## amorphous Al2O3 with 7.2 OH per nm², inhibitor layer of pinacolborane (bound by HBpin + H* → BC6H12O2* + H2), 1.11 nm² cell, 0.9 molecules per nm²
r2SCAN+rVV10 results
remark: one patch of a glass that a learned potential made; the slab has a lower form
mean surface-adsorbate B-O bond length: 1.32 Å
mean qB of the largest adsorbed fragment of each molecule: 0.81 e
supercell dipole moment change from the uninhibited surface, positive when the positive end points to the vacuum: 0.17 e Å